Simulation summary

Sm3FeAlS7 (P63)
functional: r²SCAN and PBEsol+U
maximum longitudinal piezoelectric modulus e: 1.12 C m⁻²
highest longitudinal piezoelectric charge constant d: 18.6 pC/N
highest shear-mode piezoelectric charge coefficient: 20.0 pC/N
unsigned hydrostatic piezo coefficient dh: 5.5 pC/N
max. longitudinal piezo voltage constant g: 106 mV m/N
maximum k_t²: 8.0 %

LaSnSbO6 (P312)
functional: r2SCAN
maximum longitudinal piezoelectric modulus e: 0.12 C m⁻²
highest longitudinal piezoelectric charge constant d: 0.9 pC/N
highest shear-mode piezoelectric charge coefficient: 1.8 pC/N
unsigned hydrostatic piezo coefficient dh: 0.0 pC/N
max. longitudinal piezo voltage constant g: 7.4 mV m/N
maximum k_t²: 0.0 %

Zn2Ga2O5 (R3m)
functional: r2SCAN
maximum longitudinal piezoelectric modulus e: 0.19 C m⁻²
highest longitudinal piezoelectric charge constant d: 2.3 pC/N
highest shear-mode piezoelectric charge coefficient: 4.6 pC/N
unsigned hydrostatic piezo coefficient dh: 0.0 pC/N
max. longitudinal piezo voltage constant g: 21.6 mV m/N
maximum k_t²: 0.1 %

Cu2InAlSe4 (I-4)
functional: r2SCAN
maximum longitudinal piezoelectric modulus e: 0.13 C m⁻²
highest longitudinal piezoelectric charge constant d: 1.8 pC/N
highest shear-mode piezoelectric charge coefficient: 3.6 pC/N
unsigned hydrostatic piezo coefficient dh: 0.0 pC/N
max. longitudinal piezo voltage constant g: 18.1 mV m/N
maximum k_t²: 0.2 %

Ba5Mo2O10 (Cc)
functional: r²SCAN+U and PBEsol+U
maximum longitudinal piezoelectric modulus e: 1.01 C m⁻²
highest longitudinal piezoelectric charge constant d: 11.9 pC/N
highest shear-mode piezoelectric charge coefficient: 19.9 pC/N
unsigned hydrostatic piezo coefficient dh: 5.1 pC/N
max. longitudinal piezo voltage constant g: 48.2 mV m/N
maximum k_t²: 3.6 %

Cd2TeS (R3m)
functional: r²SCAN+rVV10 and r²SCAN
maximum longitudinal piezoelectric modulus e: 0.30 C m⁻²
highest longitudinal piezoelectric charge constant d: 5.3 pC/N
highest shear-mode piezoelectric charge coefficient: 8.0 pC/N
unsigned hydrostatic piezo coefficient dh: 1.4 pC/N
max. longitudinal piezo voltage constant g: 58.2 mV m/N
maximum k_t²: 1.2 %

EuB4O7 (europium(II) tetraborate) (Pmn21)
functional: r²SCAN and HSE06
maximum longitudinal piezoelectric modulus e: 0.54 C m⁻²
highest longitudinal piezoelectric charge constant d: 1.7 pC/N
highest shear-mode piezoelectric charge coefficient: 2.6 pC/N
unsigned hydrostatic piezo coefficient dh: 2.7 pC/N
max. longitudinal piezo voltage constant g: 20.6 mV m/N
maximum k_t²: 1.1 %

Lu3Y13O24 (P1)
functional: r2SCAN
maximum longitudinal piezoelectric modulus e: 0.03 C m⁻²
highest longitudinal piezoelectric charge constant d: 0.2 pC/N
highest shear-mode piezoelectric charge coefficient: 0.3 pC/N
unsigned hydrostatic piezo coefficient dh: 0.1 pC/N
max. longitudinal piezo voltage constant g: 1.4 mV m/N
maximum k_t²: 0.0 %

V4Co5As5 (I-4)
functional: r2SCAN
maximum longitudinal piezoelectric modulus e: 1.06 C m⁻²
highest longitudinal piezoelectric charge constant d: 5.5 pC/N
highest shear-mode piezoelectric charge coefficient: 9.8 pC/N
unsigned hydrostatic piezo coefficient dh: 0.0 pC/N
max. longitudinal piezo voltage constant g: 18.1 mV m/N
maximum k_t²: 1.2 %

In4As3P (Pmm2)
functional: r²SCAN+rVV10 and r²SCAN
maximum longitudinal piezoelectric modulus e: 0.06 C m⁻²
highest longitudinal piezoelectric charge constant d: 0.8 pC/N
highest shear-mode piezoelectric charge coefficient: 1.4 pC/N
unsigned hydrostatic piezo coefficient dh: 0.0 pC/N
max. longitudinal piezo voltage constant g: 6.1 mV m/N
maximum k_t²: 0.0 %

Rb2TiSi6O15 (Cc)
functional: r2SCAN
maximum longitudinal piezoelectric modulus e: 0.18 C m⁻²
highest longitudinal piezoelectric charge constant d: 2.2 pC/N
unsigned hydrostatic piezo coefficient dh: 3.1 pC/N
max. longitudinal piezo voltage constant g: 32.9 mV m/N
maximum k_t²: 0.5 %
thin-film piezo coefficient e31f (max.): 0.18 C m⁻²

YZrO3 (C2)
functional: r2SCAN
maximum longitudinal piezoelectric modulus e: 0.72 C m⁻²
highest longitudinal piezoelectric charge constant d: 4.1 pC/N
highest shear-mode piezoelectric charge coefficient: 9.1 pC/N
unsigned hydrostatic piezo coefficient dh: 1.5 pC/N
max. longitudinal piezo voltage constant g: 17.7 mV m/N
maximum k_t²: 0.9 %

YAgSe2 (P-421m)
functional: r2SCAN
maximum longitudinal piezoelectric modulus e: 0.15 C m⁻²
highest longitudinal piezoelectric charge constant d: 1.7 pC/N
highest shear-mode piezoelectric charge coefficient: 10.6 pC/N
unsigned hydrostatic piezo coefficient dh: 0.0 pC/N
max. longitudinal piezo voltage constant g: 11.3 mV m/N
maximum k_t²: 0.2 %

CoCr2Se3S (Cm)
functional: r²SCAN and HSE06
maximum longitudinal piezoelectric modulus e: 0.14 C m⁻²
highest longitudinal piezoelectric charge constant d: 1.6 pC/N
highest shear-mode piezoelectric charge coefficient: 2.1 pC/N
unsigned hydrostatic piezo coefficient dh: 0.3 pC/N
max. longitudinal piezo voltage constant g: 10.6 mV m/N
maximum k_t²: 0.1 %

YAsO3 (R3m)
functional: r2SCAN
maximum longitudinal piezoelectric modulus e: 0.56 C m⁻²
highest longitudinal piezoelectric charge constant d: 8.3 pC/N
highest shear-mode piezoelectric charge coefficient: 15.7 pC/N
unsigned hydrostatic piezo coefficient dh: 1.4 pC/N
max. longitudinal piezo voltage constant g: 116 mV m/N
maximum k_t²: 3.2 %

BaCu2(TeO3)2Cl2 (P21)
functional: r²SCAN and HSE06
maximum longitudinal piezoelectric modulus e: 0.14 C m⁻²
highest longitudinal piezoelectric charge constant d: 2.8 pC/N
highest shear-mode piezoelectric charge coefficient: 6.8 pC/N
unsigned hydrostatic piezo coefficient dh: 2.0 pC/N
max. longitudinal piezo voltage constant g: 33.9 mV m/N
maximum k_t²: 0.3 %

SrLaMnTaO6 (Pc)
functional: r²SCAN+U and HSE06
maximum longitudinal piezoelectric modulus e: 0.44 C m⁻²
highest longitudinal piezoelectric charge constant d: 2.3 pC/N
highest shear-mode piezoelectric charge coefficient: 4.9 pC/N
unsigned hydrostatic piezo coefficient dh: 1.5 pC/N
max. longitudinal piezo voltage constant g: 9.5 mV m/N
maximum k_t²: 0.3 %

Ga7AlSb8 (F-43m)
functional: r²SCAN+rVV10 and r²SCAN
maximum longitudinal piezoelectric modulus e: 0.23 C m⁻²
highest longitudinal piezoelectric charge constant d: 2.7 pC/N
highest shear-mode piezoelectric charge coefficient: 4.6 pC/N
unsigned hydrostatic piezo coefficient dh: 0.0 pC/N
max. longitudinal piezo voltage constant g: 19.2 mV m/N
maximum k_t²: 0.3 %

Mg5TeSe4 (I-4m2)
functional: r²SCAN+rVV10 and r²SCAN
maximum longitudinal piezoelectric modulus e: 0.26 C m⁻²
highest longitudinal piezoelectric charge constant d: 5.5 pC/N
highest shear-mode piezoelectric charge coefficient: 9.8 pC/N
unsigned hydrostatic piezo coefficient dh: 0.0 pC/N
max. longitudinal piezo voltage constant g: 88.4 mV m/N
maximum k_t²: 1.4 %

Ag3Ga2AlSe6 (I-4)
functional: r2SCAN
maximum longitudinal piezoelectric modulus e: 0.23 C m⁻²
highest longitudinal piezoelectric charge constant d: 5.4 pC/N
highest shear-mode piezoelectric charge coefficient: 13.5 pC/N
unsigned hydrostatic piezo coefficient dh: 0.0 pC/N
max. longitudinal piezo voltage constant g: 60.9 mV m/N
maximum k_t²: 0.6 %

monoclinic copper germanium sulfide
functional: r2SCAN
maximum longitudinal piezoelectric modulus e: 0.24 C m⁻²
highest longitudinal piezoelectric charge constant d: 2.0 pC/N
highest shear-mode piezoelectric charge coefficient: 2.5 pC/N
unsigned hydrostatic piezo coefficient dh: 1.4 pC/N
max. longitudinal piezo voltage constant g: 14.1 mV m/N
maximum k_t²: 0.3 %

TlZnAsO4 (P21)
functional: r2SCAN
maximum longitudinal piezoelectric modulus e: 0.41 C m⁻²
highest longitudinal piezoelectric charge constant d: 6.1 pC/N
highest shear-mode piezoelectric charge coefficient: 16.6 pC/N
unsigned hydrostatic piezo coefficient dh: 1.9 pC/N
max. longitudinal piezo voltage constant g: 49.7 mV m/N
maximum k_t²: 1.4 %

BaCu2ZrS4 (I222)
functional: r2SCAN
maximum longitudinal piezoelectric modulus e: 0.08 C m⁻²
unsigned hydrostatic piezo coefficient dh: 0.0 pC/N
maximum k_t²: 0.2 %
thin-film piezo coefficient e31f (max.): 0.43 C m⁻²
maximum energy harvesting figure of merit: 1.5 GPa

Cu2ZnSiTe2Se2 (C2)
functional: r2SCAN
maximum longitudinal piezoelectric modulus e: 0.09 C m⁻²
highest longitudinal piezoelectric charge constant d: 1.0 pC/N
highest shear-mode piezoelectric charge coefficient: 1.8 pC/N
unsigned hydrostatic piezo coefficient dh: 0.4 pC/N
max. longitudinal piezo voltage constant g: 9.6 mV m/N
maximum k_t²: 0.1 %